{"compound": "triclinic Mg₃Zn₃S₅Se", "space_group": "P1", "system": "-2.4% uniaxial strain along [100]", "method": "HSE", "longest distance from Mg to its first shell of neighbours [Å]": 2.545, "mean transverse strain [%]": 0.786}